Crystal & Method & Remark & Excess energy of Mg on a substitutional site over the most favorable Mg configuration there [eV] & Energy of the Mg_Ru–V_Ru pair relative to the most stable Mg state there [eV] & Energy of interstitial or interstitialcy Mg above the most favourable Mg configuration there [eV] \\
\hline
Mg diffusion along the (10-12)[1-210] symmetric tilt grain boundary in hcp Ru & r²SCAN & this method missed its lab check & 0.00 & 1.13 & 3.67 \\